{"compound": "TaAg₃S₂Te₂", "space_group": "C2", "method": "PET-OMat-S (machine-learned potential)", "formation energy [eV per atom]": -0.28}
{"compound": "Mg2HfO4", "space_group": "Fd-3m", "system": "at 8 GPa", "method": "DD-PBE0", "computed smallest direct gap [eV]": 7.617}
{"compound": "ZnLiAsO₄", "space_group": "I4̄", "method": "r2SCAN+rVV10", "volume [Å³ per atom]": 12.6}
{"compound": "Nb2VRh", "space_group": "Ama2", "method": "SevenNet-0 (machine-learned potential)", "shear modulus (Hill average) [GPa]": 34.37, "Young's modulus (Hill average) [GPa]": 97.49, "Poisson's ratio (Hill average)": 0.418, "longitudinal speed of sound in a polycrystal [km/s]": 5.312, "transverse speed of sound in a polycrystal [km/s]": 1.990, "elastic Debye temperature [K]": 265.5}
{"compound": "GaSb₄P₂As₃", "space_group": "I4̄m2", "method": "SCAN+rVV10", "formation energy [eV per atom]": 0.23}
{"compound": "InRb₂CsBr₄", "space_group": "P2/m", "system": "+3.6% uniaxial strain along [010], other dimensions held", "method": "DD-r2SCANH", "computed band gap [eV]": 5.44}
{"compound": "Ga₃AlSe₄F₄", "space_group": "P3m1", "method": "rVV10", "formation energy [eV per atom]": -1.54}
{"compound": "CuNa₂As", "space_group": "Cmcm", "system": "+1% uniaxial strain along [001]", "method": "HSE06", "volume [Å³ per atom]": 21.3}